Calculated properties

r2SCAN on r2SCAN+rVV10 geometries gives a Cl atom (bonded to C; one of 4 alike) of gaseous carbon tetrachloride (CCl4) (molecule in isolation) a Bader effective charge of chlorine in the ground state of -0.14 e and a Bader charge of Cl with the core hole (hole charge included) of 0.34 e. rev-vdW-DF2 gives the reaction (CH3)3CNH2* → CH3C(CH2)(CH3)NH2* + H* on Ni(111) a breaking C-H bond distance at the TS of 1.57 Å, a magnitude of the imaginary frequency at the transition state in the rigid-slab approximation of 920 cm⁻¹, a q_Bader(ads) at the TS of -0.05 e and a ZPE correction to Ea,fwd of -0.17 eV.